{"formula": "a bilayer of α-In2Se3-type Al2Te3 (fourfold side down) in AbBcA BcCaB stacking", "case": "sites lettered from the bottom, anions in capitals", "xc": "optB86b-vdW", "remark": "not checked against measurements; rough, as the gap is nearly or fully closed", "potential step ΔV (upper minus lower vacuum) [mV]": -2120.3, "interlayer shear phonon frequency with the layers treated as rigid [cm⁻¹]": 12.9, "interlayer breathing mode of rigid layers [cm⁻¹]": 20.9}
{"formula": "sapphire (Al₂O₃)", "case": "point defect Feᵢ, net charge +3, 1 unpaired e⁻, 1E20 defects/cc, free-carrier scattering omitted", "xc": "r2SCAN + T-matrix and Boltzmann transport", "remark": "this method missed its lab check on dopants that give free carriers; the defect's scattering is probably a little low; leaves out scattering by the defect's spin or reorientation", "⟨τ_ph-def⁻¹⟩ at 2 THz [ns⁻¹]": 2.5, "⟨τ_ph-def⁻¹⟩ at 3 THz [ns⁻¹]": 13, "⟨τ_ph-def⁻¹⟩ at 4 THz [ns⁻¹]": 46, "⟨τ_ph-def⁻¹⟩ at 6 THz [ns⁻¹]": 300, "⟨τ_ph-def⁻¹⟩ at 8 THz [ns⁻¹]": 230, "⟨τ_ph-def⁻¹⟩ at 12 THz [ns⁻¹]": 240}
{"formula": "aqueous cleavage of the Sn-O bond of Sn(CH3)(OH)2-OSn(OH)2CH3 (a cluster model of a tin-oxo resist) by HO2⁻ (keeping its O-O bond)", "case": "1 M etchant, 3 more waters treated explicitly, bond from the metal to the incoming group forms first", "xc": "ωB97M-V/SMD//B3LYP-D4", "remark": "this method missed its lab check; a lower path may exist; the metal has fewer neighbors than in many solids, so may react far more easily than its film; the metal may hold too few waters; ωB97M-V's barriers on metals are below measured ones; forms with a further bridge, which can be much lower, were left out", "gas-phase electronic contribution to the activation free energy at 25 °C [kJ mol⁻¹]": 11.2, "implicit solvation term in ΔG‡ (25 °C) [kJ mol⁻¹]": 35.4, "vibrational zero-point term in the activation Gibbs energy at T = 25 °C [kJ mol⁻¹]": -16.3, "thermal enthalpy component of the free energy barrier at 25 °C [kJ mol⁻¹]": -3.4, "entropic contribution (−TΔS‡) to the Gibbs free energy of activation at 25 °C [kJ mol⁻¹]": 8.1}
{"formula": "amorphous indium gallium oxide with an atomic In:Ga ratio of 1:2", "case": "O atom (bonded to 2 In and 2 Ga; to 2 In and 1 Ga without the defect; 2.64 Å from the defect) at an O vacancy holding two H (charge +2; as one H on metal and a hydroxyl; the missing O was bonded to 3 Ga; nearest metals Ga at 2.0 Å, Ga at 2.1 Å, Ga at 2.3 Å, Ga at 2.8 Å and Ga at 3.1 Å)", "xc": "DFT-r2SCAN", "remark": "not checked against measurements; a learned potential made the glass; without the cell's charged background, about 0.2 eV higher per unit of positive charge; with the core hole its sign may differ", "initial-state O 1s binding energy relative to the average for oxygen in the defect-free film [eV]": 0.48, "change in the atom's initial-state O 1s binding energy on introducing the defect [eV]": 0.49}
{"formula": "β-Si₃N₄(0001) surface with 6.0 NH₂/nm² and 6.0 NH/nm²", "case": "reaction N-SiH(NMe2)2* + NH2 → N-SiH(NH2)(NMe2)* + NMe2 (ligand's substitution by a radical; following N-H* + SiH(NMe2)3 → N-SiH(NMe2)2* + HNMe2; the grafted Si is bonded to one NH of the surface), 1.50 nm² simulation cell", "xc": "HSE06-D3(BJ)//r2SCAN+rVV10 with a CCSD(T) cluster correction", "remark": "not checked against measurements; a barrierless path may exist; an electron probably moves on adsorption; the surface has already gained unpaired spins", "transition-state energy relative to the adsorbed state [eV]": 0.41}
{"formula": "V_O in a-In-Ga-Zn-O (In:Ga:Zn = 4:1:1)", "xc": "DFT-r2SCAN", "remark": "a learned potential made the glass; not checked against measurements; the RPA puts such levels lower in energy; some of its traps are shallow in r2SCAN, and may ionise in a larger cell; leaves out sites that trap nothing; at some sites another trap is over 1 eV lower", "standard deviation over sites of the transition level ε(+2/0), including any exothermic hop at each charge [eV]": 0.26}
{"formula": "monoclinic ZrO2", "sg": "P21/c", "case": "Nb on Zr's site next to Sc on Zr's site, charge -1, spin 1/2, about C1 symmetry, nucleus: Zr with 7 O at 2.04 to 2.29 Å, 3.41 Å from the atom with the most spin", "xc": "DFT-HSE06", "remark": "not checked against measurements", "C_Q(⁹¹Zr) [MHz]": -24.4, "asymmetry parameter η": 0.29}
{"formula": "amorphous indium gallium oxide with an atomic In:Ga ratio of 1:1", "case": "Ga atom (bonded to 4 O; 3.70 Å from the defect) at an O vacancy holding two H (charge +2; as one H on metal and a hydroxyl; the missing O was bonded to 3 Ga; nearest metals Ga at 1.9 Å, Ga at 2.0 Å, Ga at 2.4 Å, In at 3.3 Å and Ga at 3.3 Å)", "xc": "DFT-r2SCAN", "remark": "not checked against measurements; a learned potential made the glass; without the cell's charged background, about 0.2 eV higher per unit of positive charge; with the core hole its sign may differ", "initial-state Ga 1s binding energy relative to the average for gallium in the defect-free film [eV]": 0.39, "change in the atom's initial-state Ga 1s binding energy on introducing the defect [eV]": 0.25}
{"formula": "(V_O + F) complex near the SiO₂/Si₀.₅Ge₀.₅(001) interface, Si₀.₅Ge₀.₅ relaxed", "case": "in the amorphous SiO₂, 0.0 Å away from interface 1", "xc": "DFT-HSE06", "remark": "one site in one model; its depth differs with its charge", "net magnetic moment (spin only) in charge state -1 [μ_B]": 0.00, "distance from the F atom to its nearest bonded neighbor, Si, in the -1 charge state [Å]": 1.604, "net atomic charge on the F atom from IAO population analysis, charge state -1 [e]": -0.56}
{"formula": "the reaction SiH4* → SiH3* + H* on Si-terminated IrSi(011) (axes b < a < c) precovered with 2.5 CH2CHCH2 per nm²", "case": "1.57 nm² cell", "xc": "harmonic transition-state theory on RPBE//rev-vdW-DF2", "log10 of the reverse rate constant in s⁻¹ at 300 °C, per site at unit coverages": -4.2}
{"formula": "V-doped InGaZnO₄ (R3m, 11.1% of In sites substituted, 1.4×10²¹ cm⁻³)", "case": "periodically doped crystal, Ga and Zn segregated by layer, neutral dopants in a C_s configuration, cell held at the pristine r2SCAN size and shape, no spin-orbit interaction", "xc": "HSE06 on r2SCAN geometries", "remark": "not checked against measurements; another form is close in energy, and other methods may prefer it; the relaxation didn't fully converge", "average minority-spin V d-level energy in the conduction band above the valence-band edge [eV]": 5.43, "minority-spin V d conduction-band level bottom above the VBM [eV]": 5.33, "E_top of the minority-spin V d conduction-band level − E_VBM [eV]": 5.50, "electron filling of the minority-spin vanadium d level within the conduction band [%]": 0.0, "V weight of the minority-spin V d level in the CB [%]": 79}
{"formula": "an adatom of Ni on the Se face on free-standing monolayer MoSSe (Janus 2H)", "xc": "DFT-HSE06", "remark": "such sites, shapes and spins missed their lab check", "Δz of Ni above the outermost atomic plane (q = 0) [Å]": 1.02, "q_Bader(Ni), charge state 0 [e]": 0.16}
{"formula": "Sb at the Mo/α-Al₂O₃ coincidence phase boundary, (110) plane of Mo against the Al-terminated (0001) plane of α-Al₂O₃", "case": "area per solute 0.77 nm², supercell with 11:4 surface cells, rotation angle 7.1°, in-plane strains in Al₂O₃ of 2.4% and -3.9%", "xc": "RPBE", "remark": "the same calculation in r2SCAN missed its lab check; an idealized interface, with no sites tried inside the Al2O3; the cell's two interfaces act on each other across the thin layer", "effect of solute on work of separation, per solute atom, Rice-Wang (positive = cohesion-enhancing, negative = embrittling), Mo-side fracture surface carrying the solute [eV]": -2.37}
{"formula": "the aqueous cleavage of the Si-Si bond of SiH3-SiH3 (a cluster model of silicon) by water", "case": "6 further explicit waters, in pure water, associative path", "xc": "ωB97M-V/SMD//B3LYP-D4", "remark": "this method missed its lab check; the change with temperature is unreliable", "largest free energy barrier at 80 °C measured from the reactants or any preceding minimum [kJ mol⁻¹]": 129.0, "log10 of the per-bond transition state theory rate in s⁻¹ at 80 °C in pure H2O": -6.2, "largest free energy barrier at 160 °C measured from the reactants or any preceding minimum [kJ mol⁻¹]": 142.3, "log10 of the per-bond transition state theory rate in s⁻¹ at 160 °C in pure H2O": -4.2}
{"formula": "Q³ α-cristobalite SiO₂(101) surface (4.9 SiOH nm⁻²)", "case": "loss peak (mostly the O-H stretch of hydrogen-bonded OH bonded to Si; the 2nd highest in wavenumber of 3 such) in the infrared difference spectrum (after less before, reacting groups only, field normal to the surface, 20 cm-1 line width) of the step Si-O-H* + HfCl4 → Si-O-HfCl3* + HCl (earlier: SiCl4 binds at O-H and loses Cl as HCl, then H2O replaces the grafted group's Cl with OH, releasing HCl (three times)), slab model with a cell area of 1.6 nm²", "xc": "r2SCAN+rVV10", "remark": "not checked against measurements; the product may have lower forms", "per-cell reduction in infrared intensity I_IR, from peak height as a single-line equivalent [km/mol]": 83}
{"formula": "amorphous In-Ga-Zn-O (In:Ga:Zn = 3:1:2)", "case": "O atom (bonded to 1 In, 1 Ga and 1 Zn; 2.18 Å from the defect) at interstitial H (charge +1; as a hydroxyl; nearest metals Zn at 2.3 Å, Zn at 2.5 Å, Zn at 2.8 Å, Ga at 3.1 Å and Zn at 3.1 Å)", "xc": "HSE06 on r2SCAN geometries", "remark": "such values missed their lab check; a learned potential made the glass", "NQCC C_Q for ¹⁷O [MHz]": 4.54}